Calculated properties

Compound; Symmetry; System; Theory; Remark; Result
zinc-blende germanium carbide; F4̄3m, no. 216; -1.5% biaxial strain in the (110) plane; GW (G0W0@PBEsol); -; theoretical smallest direct gap 4.568 eV
La₂ScRuO₆; P4/mmm, no. 123; -; r²SCAN; doubtful; "spin polarisation near the Fermi level -94.60 %; largest spin moment on one atom 0.786 μB"